Within r2SCAN molecular dynamics, the recoil ejection of AlBr from the surface of initially adsorbate-free Al(110) slab with Br added at an areal density of 4.4 nm⁻² (whole AlBr group kicked away from the surface along its normal, ligands shared with neighbours included, 7 Al-Al and 1 Br-Al surface bonds, Al 2.40 Å below the topmost atom, 0.90 nm² slab cell at 0 K, single trajectory, 2.917 eV recoil) is found to have a rise of the AlBr (at 280.56 fs) of 3.52 Å.